Within DFT-r2SCAN, Zr6N (R-3) is found to have a density of 6.46 g/cm³, an energy above competing phases of 3 meV/atom, a cohesive energy of 6.15 eV/atom and a states at Fermi level of 0.74 per eV per atom.
AsPSe3 (P3, no. 143) was studied in DFT-r2SCAN, where its density equals 4.25 g/cm³, its energy above competing phases equals 70 meV/atom and its cohesive energy equals 2.81 eV/atom.
LiHf6Be22 (Fm-3m, no. 225) was studied in DFT-r2SCAN, where its density equals 6.66 g/cm³, its energy above competing phases equals 31 meV/atom, its cohesive energy equals 4.45 eV/atom and its states at Fermi level equals 0.35 per eV per atom.
Within r²SCAN+rVV10, Ag2SiP2 (I-42d, no. 122) is found to have a density of 5.60 g/cm³, an energy above competing phases of -5 meV/atom and a cohesive energy of 3.76 eV/atom.
Within optB86b-vdW, GeIBr (Pmmn, no. 59) is found to have a density of 4.67 g/cm³ and an energy above competing phases of 34 meV/atom.
CaTa2O6 (Pmc21) was studied in DFT-PBEsol, where its density equals 7.15 g/cm³.
NbC (niobium monocarbide) (P63/mmc, no. 194) was studied in DFT-r2SCAN, where its density equals 7.75 g/cm³, its energy above competing phases equals 22 meV/atom, its cohesive energy equals 7.64 eV/atom and its states at Fermi level equals 0.37 per eV per atom. In the lab, NbC (Fm-3m) shows a cohesive energy of 384 kcal/mol. In the lab, NbC (face-centred cubic, Fm-3m) shows a density of 7.82 g/cm³.
Within DFT-r2SCAN, Li2ZrP2 (P-3m1, no. 164) is found to have a density of 3.25 g/cm³, an energy above competing phases of -23 meV/atom and a cohesive energy of 4.21 eV/atom.